{"formula": "Zr₂W₄NbHfSi₈", "sg": "Pm", "xc": "DFT-PBEsol", "formation energy [eV/atom]": -0.4}